DFT results

When sodium lithium sulfide (NaLiS) (space group No. 216) is calculated with LDA, the reciprocal of the direction-averaged inverse hole effective mass is 0.848 m_e. We ran r2SCAN on Hf3TiP4 (space group P3m1) (at 2.5 GPa) and found that its D(E) averaged from about 0.2 eV below to about 0.2 eV above EF is 0.281 states/eV per atom.